Relaxed structures from a DFT study of PF3 adsorbed on Al/Rh-terminated RhAl(110) precovered with 11.9 Al per nm²

They can include metastable forms and reference structures, such as a clean host or a free molecule. Learned potentials proposed many of the starting structures, and made any amorphous part.

A slab (Al44F3PRh32), relaxed in rev-vdW-DF2 with the first 32 atoms held:
80
Lattice="10.3569 0 0 -3.4523 9.7646 0 0 0 25" pbc="T T F"
Rh 0.863 1.221 6
Al 3.452 1.221 6
Rh 6.042 1.221 6
Al 8.631 1.221 6
Al 0 3.662 6
Rh 2.589 3.662 6
Al 5.178 3.662 6
Rh 7.768 3.662 6
Rh -0.863 6.103 6
Al 1.726 6.103 6
Rh 4.315 6.103 6
Al 6.905 6.103 6
Al -1.726 8.544 6
Rh 0.863 8.544 6
Al 3.452 8.544 6
Rh 6.042 8.544 6
Al 0 0 8.114
Rh 2.589 0 8.114
Al 5.178 0 8.114
Rh 7.768 0 8.114
Rh -0.863 2.441 8.114
Al 1.726 2.441 8.114
Rh 4.315 2.441 8.114
Al 6.905 2.441 8.114
Al -1.726 4.882 8.114
Rh 0.863 4.882 8.114
Al 3.452 4.882 8.114
Rh 6.042 4.882 8.114
Rh -2.589 7.324 8.114
Al 0 7.324 8.114
Rh 2.589 7.324 8.114
Al 5.179 7.324 8.114
Rh 0.86 1.224 10.214
Al 3.448 1.215 10.217
Rh 6.038 1.224 10.219
Al 8.622 1.215 10.224
Al 0.006 3.668 10.227
Rh 2.593 3.66 10.219
Al 5.176 3.658 10.225
Rh 7.758 3.67 10.218
Rh -0.855 6.099 10.217
Al 1.724 6.093 10.224
Rh 4.326 6.096 10.219
Al 6.91 6.11 10.227
Al -1.725 8.546 10.22
Rh 0.867 8.542 10.214
Rh 6.035 8.55 10.217
Al 3.457 8.552 10.227
Rh 2.591 0.002 12.328
Rh 4.301 2.421 12.319
Rh 9.486 2.444 12.311
Rh -2.579 7.338 12.307
Rh 2.594 7.317 12.311
Al 0.001 0.012 12.402
Rh 7.753 0.012 12.356
Al 1.704 2.417 12.407
Al 6.92 2.451 12.38
Al -1.723 4.883 12.398
Rh 0.879 4.873 12.356
Al 3.456 4.9 12.38
Rh 6.042 4.882 12.367
Al 0.011 7.328 12.402
Al 5.178 7.327 12.398
Al 1.711 9.735 12.407
Al 5.181 3.665 14.341
Al 6.89 6.084 14.431
Al 3.377 1.114 14.501
Al 8.697 1.316 14.479
Al -0.126 3.572 14.476
Al 1.795 6.196 14.479
Al 3.411 8.395 14.475
Al -1.677 8.614 14.458
Al 6.049 1.127 14.918
Al 2.499 3.637 14.92
Al -0.837 6.104 14.97
Al 6.034 8.569 14.971
P 5.586 4.232 16.634
F 7.012 4.143 17.307
F 5.03 5.548 17.31
F 4.865 3.214 17.616

A slab (Al44F3PRh32), relaxed in rev-vdW-DF2 with the first 32 atoms held:
80
Lattice="10.3569 0 0 -3.4523 9.7646 0 0 0 25" pbc="T T F"
Rh 0.863 1.221 6
Al 3.452 1.221 6
Rh 6.042 1.221 6
Al 8.631 1.221 6
Al 0 3.662 6
Rh 2.589 3.662 6
Al 5.178 3.662 6
Rh 7.768 3.662 6
Rh -0.863 6.103 6
Al 1.726 6.103 6
Rh 4.315 6.103 6
Al 6.905 6.103 6
Al -1.726 8.544 6
Rh 0.863 8.544 6
Al 3.452 8.544 6
Rh 6.042 8.544 6
Al 0 0 8.114
Rh 2.589 0 8.114
Al 5.178 0 8.114
Rh 7.768 0 8.114
Rh -0.863 2.441 8.114
Al 1.726 2.441 8.114
Rh 4.315 2.441 8.114
Al 6.905 2.441 8.114
Al -1.726 4.882 8.114
Rh 0.863 4.882 8.114
Al 3.452 4.882 8.114
Rh 6.042 4.882 8.114
Rh -2.589 7.324 8.114
Al 0 7.324 8.114
Rh 2.589 7.324 8.114
Al 5.179 7.324 8.114
Rh 0.863 1.22 10.224
Al 3.449 1.225 10.215
Rh 6.042 1.221 10.2
Al 8.634 1.216 10.215
Al -0.001 3.667 10.238
Rh 2.576 3.671 10.21
Al 5.174 3.663 10.215
Rh 7.766 3.66 10.217
Rh -0.863 6.103 10.225
Al 1.721 6.102 10.238
Rh 4.315 6.103 10.224
Al 6.91 6.104 10.238
Al -1.726 8.539 10.238
Rh 0.864 8.545 10.217
Al 3.457 8.543 10.215
Rh 6.054 8.535 10.211
Rh 2.608 0.012 12.342
Rh 9.476 2.429 12.341
Rh 4.295 2.454 12.287
Rh 6.036 4.861 12.341
Rh 2.594 7.345 12.341
Rh 4.334 9.751 12.287
Al 0.014 0.002 12.408
Al 5.197 0.027 12.38
Al 1.711 2.441 12.404
Al 6.885 2.414 12.389
Rh 0.861 4.885 12.359
Al 3.449 4.896 12.407
Al 8.619 4.866 12.402
Rh -2.586 7.322 12.359
Al 0.011 7.339 12.401
Al 5.183 7.31 12.404
Al 3.47 1.196 14.455
Al 8.612 1.252 14.46
Al -0.099 3.538 14.481
Al 5.213 3.654 14.459
Al 6.82 5.968 14.481
Al 1.812 6.239 14.483
Al 3.421 8.552 14.456
Al -1.627 8.671 14.483
Al -0.863 6.104 14.905
Al 2.529 3.705 14.952
Al 6.102 8.503 14.952
Al 6.046 1.226 15.238
P 6.22 1.44 17.76
F 7.03 2.688 18.28
F 6.941 0.313 18.597
F 4.921 1.606 18.64

A slab (Al44F3PRh32), relaxed in rev-vdW-DF2 with the first 32 atoms held:
80
Lattice="10.3569 0 0 -3.4523 9.7646 0 0 0 25" pbc="T T F"
Rh 0.863 1.221 6
Al 3.452 1.221 6
Rh 6.042 1.221 6
Al 8.631 1.221 6
Al 0 3.662 6
Rh 2.589 3.662 6
Al 5.178 3.662 6
Rh 7.768 3.662 6
Rh -0.863 6.103 6
Al 1.726 6.103 6
Rh 4.315 6.103 6
Al 6.905 6.103 6
Al -1.726 8.544 6
Rh 0.863 8.544 6
Al 3.452 8.544 6
Rh 6.042 8.544 6
Al 0 0 8.114
Rh 2.589 0 8.114
Al 5.178 0 8.114
Rh 7.768 0 8.114
Rh -0.863 2.441 8.114
Al 1.726 2.441 8.114
Rh 4.315 2.441 8.114
Al 6.905 2.441 8.114
Al -1.726 4.882 8.114
Rh 0.863 4.882 8.114
Al 3.452 4.882 8.114
Rh 6.042 4.882 8.114
Rh -2.589 7.324 8.114
Al 0 7.324 8.114
Rh 2.589 7.324 8.114
Al 5.179 7.324 8.114
Rh 0.867 1.218 10.214
Al 3.457 1.228 10.227
Rh 6.035 1.226 10.216
Al 8.632 1.223 10.22
Al -0.004 3.656 10.217
Rh 2.586 3.665 10.219
Al 5.17 3.657 10.224
Rh 7.764 3.665 10.214
Rh -0.859 6.101 10.219
Al 1.724 6.099 10.225
Rh 4.306 6.111 10.218
Al 6.91 6.11 10.227
Al -1.728 8.535 10.224
Rh 0.874 8.538 10.218
Rh 6.049 8.54 10.217
Al 3.457 8.551 10.227
Rh 7.777 0.014 12.308
Rh -0.862 2.443 12.328
Rh 0.849 4.863 12.318
Rh 6.034 4.885 12.311
Rh -0.858 9.758 12.311
Al 0.011 0.005 12.402
Al 5.178 0.004 12.398
Al 1.711 2.413 12.408
Rh 4.301 2.453 12.355
Al 6.906 2.454 12.402
Al 3.468 4.892 12.38
Al 8.608 4.859 12.407
Rh -2.574 7.314 12.357
Al 0.005 7.342 12.38
Rh 2.59 7.324 12.367
Al 5.182 7.324 12.398
Al 1.73 6.106 14.342
Al 3.439 8.523 14.431
Al 3.411 1.074 14.475
Al 8.681 1.29 14.458
Al -0.076 3.555 14.501
Al 5.243 3.757 14.479
Al 6.777 6.013 14.476
Al -1.657 8.639 14.48
Al 2.596 3.57 14.923
Al -0.954 6.079 14.919
Al 6.035 1.245 14.969
Al 6.069 8.545 14.97
P 2.12 6.691 16.633
F 3.542 6.601 17.316
F 1.562 8.011 17.297
F 1.391 5.679 17.617

A slab (Al44F3PRh32), relaxed in rev-vdW-DF2 with the first 32 atoms held:
80
Lattice="10.3569 0 0 -3.4523 9.7646 0 0 0 25" pbc="T T F"
Rh 0.863 1.221 6
Al 3.452 1.221 6
Rh 6.042 1.221 6
Al 8.631 1.221 6
Al 0 3.662 6
Rh 2.589 3.662 6
Al 5.178 3.662 6
Rh 7.768 3.662 6
Rh -0.863 6.103 6
Al 1.726 6.103 6
Rh 4.315 6.103 6
Al 6.905 6.103 6
Al -1.726 8.544 6
Rh 0.863 8.544 6
Al 3.452 8.544 6
Rh 6.042 8.544 6
Al 0 0 8.114
Rh 2.589 0 8.114
Al 5.178 0 8.114
Rh 7.768 0 8.114
Rh -0.863 2.441 8.114
Al 1.726 2.441 8.114
Rh 4.315 2.441 8.114
Al 6.905 2.441 8.114
Al -1.726 4.882 8.114
Rh 0.863 4.882 8.114
Al 3.452 4.882 8.114
Rh 6.042 4.882 8.114
Rh -2.589 7.324 8.114
Al 0 7.324 8.114
Rh 2.589 7.324 8.114
Al 5.179 7.324 8.114
Rh 0.874 1.214 10.218
Al 3.457 1.228 10.227
Rh 6.049 1.216 10.217
Al 8.629 1.211 10.224
Al 0.004 3.669 10.227
Rh 2.583 3.668 10.217
Al 5.18 3.664 10.22
Rh 7.772 3.66 10.214
Rh -0.866 6.106 10.219
Al 1.718 6.098 10.224
Rh 4.312 6.106 10.214
Al 6.901 6.097 10.217
Al -1.729 8.541 10.225
Rh 6.046 8.542 10.219
Rh 0.854 8.552 10.218
Al 3.458 8.55 10.227
Rh -0.858 2.434 12.311
Rh 4.326 2.455 12.308
Rh 6.043 4.884 12.328
Rh 2.581 7.326 12.311
Rh 7.754 7.305 12.32
Al 0.004 0.019 12.379
Rh 2.59 0.001 12.367
Al 5.183 0.001 12.398
Al 1.726 2.445 12.398
Al 6.916 2.446 12.402
Rh 0.848 4.894 12.356
Al 3.453 4.894 12.402
Al 8.616 4.853 12.408
Al 0.016 7.334 12.38
Al 5.156 7.299 12.407
Rh 4.331 9.755 12.357
Al -1.723 8.55 14.341
Al 3.439 1.2 14.431
Al 8.7 1.315 14.48
Al -0.042 3.514 14.476
Al 5.229 3.731 14.457
Al 6.828 5.995 14.502
Al 1.792 6.198 14.48
Al 3.325 8.454 14.476
Al -0.856 6.011 14.918
Al 5.95 8.52 14.917
Al 6.068 1.22 14.97
Al 2.581 3.686 14.97
P -1.329 9.112 16.635
F 1.566 0.662 17.31
F 0.095 9.023 17.311
F -2.052 8.092 17.615

A slab (Al44F3PRh32), relaxed in rev-vdW-DF2 with the first 32 atoms held:
80
Lattice="10.3569 0 0 -3.4523 9.7646 0 0 0 25" pbc="T T F"
Rh 0.863 1.221 6
Al 3.452 1.221 6
Rh 6.042 1.221 6
Al 8.631 1.221 6
Al 0 3.662 6
Rh 2.589 3.662 6
Al 5.178 3.662 6
Rh 7.768 3.662 6
Rh -0.863 6.103 6
Al 1.726 6.103 6
Rh 4.315 6.103 6
Al 6.905 6.103 6
Al -1.726 8.544 6
Rh 0.863 8.544 6
Al 3.452 8.544 6
Rh 6.042 8.544 6
Al 0 0 8.114
Rh 2.589 0 8.114
Al 5.178 0 8.114
Rh 7.768 0 8.114
Rh -0.863 2.441 8.114
Al 1.726 2.441 8.114
Rh 4.315 2.441 8.114
Al 6.905 2.441 8.114
Al -1.726 4.882 8.114
Rh 0.863 4.882 8.114
Al 3.452 4.882 8.114
Rh 6.042 4.882 8.114
Rh -2.589 7.324 8.114
Al 0 7.324 8.114
Rh 2.589 7.324 8.114
Al 5.179 7.324 8.114
Rh 0.863 1.221 10.224
Al 3.449 1.225 10.215
Rh 6.041 1.22 10.2
Al 8.634 1.216 10.215
Al 0 3.667 10.238
Rh 2.576 3.671 10.21
Al 5.174 3.663 10.215
Rh 7.767 3.66 10.217
Rh -0.863 6.103 10.225
Al 1.721 6.102 10.238
Rh 4.316 6.103 10.224
Al 6.91 6.104 10.238
Al -1.726 8.539 10.238
Rh 0.864 8.546 10.217
Al 3.457 8.543 10.215
Rh 6.054 8.535 10.211
Rh 2.607 0.012 12.341
Rh 9.475 2.43 12.341
Rh 4.296 2.456 12.287
Rh 6.037 4.861 12.342
Rh 2.595 7.345 12.341
Rh 4.335 9.752 12.287
Al 0.014 0.001 12.404
Al 5.198 0.027 12.389
Al 1.712 2.44 12.407
Al 6.886 2.414 12.38
Rh 0.86 4.883 12.359
Al 3.448 4.896 12.404
Al 8.62 4.867 12.401
Rh -2.587 7.321 12.359
Al 0.012 7.34 12.402
Al 5.182 7.31 12.408
Al 3.472 1.19 14.459
Al 8.614 1.247 14.456
Al -0.099 3.536 14.483
Al 5.208 3.654 14.456
Al 6.819 5.968 14.483
Al 1.81 6.238 14.481
Al 3.416 8.552 14.46
Al -1.627 8.669 14.481
Al -0.863 6.103 14.905
Al 2.528 3.704 14.952
Al 6.101 8.501 14.952
Al 6.039 1.215 15.238
P 5.91 0.969 17.76
F 1.553 9.552 18.278
F 7.219 0.656 18.583
F 5.33 2.133 18.656
